HfO₂ on SiO₂/Si(001), Si atom (bonded to 3 O at 1.60 to 1.80 Å and 1 Hf at 3.02 Å; 1.2 Å from the defect's centre; 0.3 Å into the amorphous HfO2 from the SiO2/HfO2 interface nearest the channel's upper face) at an O vacancy (charge 0; 0.1 Å into the amorphous SiO2 from the SiO2/HfO2 interface nearest the channel's upper face) in a stack by HSE06 ΔSCF (remark: atoms' shifts narrowly missed their lab check; one small model of the interface; the frozen core made Si's shifts 12% too large in test molecules) → defect-induced shift in the Si 2p binding energy of the same atom -1.00 eV